Simulation summary

DFT-r2SCAN gives AcNbO4 in I41/a, no. 88 a formation energy per atom of -3.4 eV/atom.
r²SCAN+rVV10 gives Rb2TeCl4 in I4/mmm, no. 139 a formation energy per atom of -1.6 eV/atom.
DFT-r2SCAN gives Th5SiSe5 in C2/m a formation energy per atom of -1.7 eV/atom.
r²SCAN+D4 predicts that yttrium monochloride in R-3m, no. 166 has a formation energy per atom of -1.8 eV/atom.
DFT-r2SCAN predicts that Y4ThPd15 in P4/mmm, no. 123 has a formation energy per atom of -0.9 eV/atom.
DFT-r2SCAN gives La3IrCd3 in Fd-3m a formation energy per atom of -0.5 eV/atom.
DFT-r2SCAN gives HfFeSi in Pnma a formation energy per atom of -0.7 eV/atom.
r²SCAN+rVV10 gives sulvanite-type copper tantalum telluride a formation energy per atom of -0.1 eV/atom.